Formula & Symmetry & Method & Remark & Energy of mixing from Ga2Al2As3Sb and Ga2Al2As3Bi in the R3m structure [meV/atom] \\
\hline
monoclinic Al4 As6 Bi1 Ga4 Sb1 & Pm & PBE0 & doubtful: it includes the strain energy of another functional's geometry & 10.47 \\